Calculated properties

When ordered Na0.25Li0.75F (Pm-3m) is calculated with WC, the calculated band gap is 7.8 eV.